monoclinic LiTl2U2S6 (lithium thallium uranium sulfide) (space group C2/m) | r²SCAN+rVV10 | shortest U–S distance 2.65 Å | shortest Li–S distance 2.69 Å | shortest Tl–S distance 3.17 Å
monoclinic AsPO5 (space group C2/c) | r²SCAN | shortest P–O distance 1.53 Å | shortest As–O distance 1.77 Å
La2Ni3CuSn4 (space group P-4m2) | r²SCAN | shortest Ni–Sn distance 2.54 Å | shortest Cu–Sn distance 2.60 Å | shortest La–Ni distance 3.34 Å
TiCrIrGa (space group F-43m) | r²SCAN | shortest Cr–Ga distance 2.64 Å | shortest Ti–Cr distance 2.64 Å | shortest Ti–Ir distance 2.64 Å
tetragonal Ti-Co-Ni compound TiCoNi2 (space group I4/mmm) | r²SCAN | Ni–Ni nearest-neighbor distance 2.51 Å | shortest Ti–Co distance 2.51 Å
monoclinic Ti2IrSe6 (titanium iridium selenide) (space group C2/m) | r²SCAN+rVV10 | shortest Ti–Se distance 2.45 Å | shortest Ir–Se distance 2.51 Å
tetragonal SrMg30CoO32 (strontium magnesium cobalt oxide) (space group P4/mmm) | r²SCAN+U | shortest Mg–O distance 1.95 Å | shortest Co–O distance 1.96 Å | shortest Sr–O distance 2.29 Å
monoclinic Ba-Rh-Ag-Au compound Ba8RhAgAu2 (space group P2/m) | r²SCAN | shortest Ba–Rh distance 3.08 Å | shortest Ba–Au distance 3.26 Å | shortest Ba–Ag distance 3.34 Å
monoclinic Sc-Pd-Pt compound Sc4Pd3Pt2 (space group C2/m) | r²SCAN | shortest Sc–Pd distance 2.64 Å | shortest Sc–Pt distance 2.73 Å
monoclinic NaCuRe2O8 (sodium copper rhenium oxide) (space group C2/m) | r²SCAN | shortest Re–O distance 1.71 Å | shortest Cu–O distance 2.01 Å | shortest Na–O distance 2.29 Å
monoclinic Ru-Rh-Pt compound RuRh2Pt6 (space group C2/m) | r²SCAN | shortest Rh–Pt distance 2.72 Å | Pt–Pt nearest-neighbor distance 2.74 Å | shortest Ru–Pt distance 2.75 Å
BaPtCl6 (space group C2/c) | r²SCAN+rVV10 | shortest Pt–Cl distance 2.33 Å | shortest Ba–Cl distance 3.15 Å
triclinic Mg-Ni-Pd compound MgNi2Pd8 (space group P-1) | r²SCAN | shortest Ni–Pd distance 2.59 Å | shortest Mg–Pd distance 2.75 Å
monoclinic YbMnF5 (ytterbium manganese fluoride) (space group C2/c) | r²SCAN+U | shortest Mn–F distance 2.02 Å | shortest Yb–F distance 2.11 Å
orthorhombic Tl2MnCrS4 (thallium manganese chromium sulfide) (space group Fddd) | r²SCAN+rVV10 | shortest Cr–S distance 2.17 Å | shortest Mn–S distance 2.37 Å | shortest Tl–S distance 3.20 Å
Fr2MnS2 (space group Ibam) | r²SCAN+rVV10 | shortest Mn–S distance 2.43 Å | shortest Fr–S distance 3.52 Å
hexagonal Zr2Se (zirconium selenide) (space group P63/mmc) | r²SCAN | shortest Zr–Se distance 2.78 Å
orthorhombic ZrSnTe3 (zirconium tin telluride) (space group Pnma) | r²SCAN+rVV10 | shortest Zr–Te distance 2.89 Å | shortest Sn–Te distance 2.92 Å
monoclinic Sc2Lu4C3S3 (space group C2/c) | r²SCAN | shortest Sc–C distance 2.34 Å | shortest Lu–C distance 2.41 Å | shortest Sc–S distance 2.72 Å
orthorhombic Y-Ni-Ir-Al compound Y2NiIrAl (space group Imm2) | r²SCAN | shortest Ni–Al distance 2.50 Å | shortest Ir–Al distance 2.58 Å | shortest Y–Ni distance 2.90 Å
cubic VNa3P3O9N (space group P213) | r²SCAN+U | shortest P–O distance 1.50 Å | shortest P–N distance 1.73 Å | shortest V–O distance 2.00 Å | shortest Na–O distance 2.32 Å
rhombohedral Fr3Zn2F8 (francium zinc fluoride) (space group R-3m) | r²SCAN | shortest Zn–F distance 1.85 Å | shortest Fr–F distance 2.93 Å
TaV5S2 (space group Immm) | r²SCAN | shortest V–S distance 2.34 Å | shortest Ta–V distance 2.70 Å
Sn6Te3SeS2 (space group C2/m) | r²SCAN+rVV10 | shortest Sn–S distance 2.92 Å | shortest Sn–Se distance 2.99 Å | shortest Sn–Te distance 3.10 Å